First-principles data

Crystal	Space group	System	Functional	Result
CuNi$_4$Pt$_3$	I4/mmm	-	PET-OMat-S (machine-learned potential)	E$_{form}$ -0.07 eV atom⁻¹
RhC6N6H3	P-31m	-2.4% biaxial strain in the (0001) plane	rVV10	elastic strain energy 0.771 meV atom⁻¹; average in-plane stress (tensile positive) -0.399 GPa